DFT results

Lu₂TaNbO₈ (No. 3) / HSE06@PBE / computed energy gap: 5.64 eV
Mn4BC (P4/mbm) / hybrid DFT (HSE06) / density of states within about 0.4 eV of the Fermi energy: 0.628 states/eV per atom
LiCuVF₆ (No. 149) / OFR2 (remark: doubtful: it includes the strain energy of another functional's geometry) / enthalpy of formation: -2.51 eV per atom
CoNi2PdGe4 (Pm) / PET-OMat-S (machine-learned potential) / arithmetic mean of the Voigt and Reuss shear moduli: 51.57 GPa / polycrystalline Young's modulus (Hill): 137.3 GPa / Hill-averaged Poisson ratio: 0.331 / longitudinal wave velocity of the polycrystalline aggregate: 4.951 km/s / transverse elastic wave velocity in the polycrystal: 2.486 km/s / Debye characteristic temperature from elastic data: 342.3 K
Ag₂BiGaS₄ (No. 121) / DFT-PBEsol (remark: doubtful) / direction-averaged optical dielectric constant: 8.775 / n_avg (long-wavelength limit, mean over directions): 2.962
Fe₅Ge (No. 164), -1% (112̄0) biaxial strain / DFT-PBEsol / density of states within about 0.2 eV of the Fermi energy: 0.806 states/eV per atom / spin polarization P close to the Fermi level: -22.71 % / maximum site-projected spin moment: 2.352 μ_B / mean in-plane normal stress in the tension-positive convention: -4.317 GPa
Rb2SI4 (I4/mmm) / AM05 / computed min. direct gap: 1.681 eV
BeHgPbSe₄ (No. 82) / DFT-PBEsol / enthalpy of formation: -0.28 eV per atom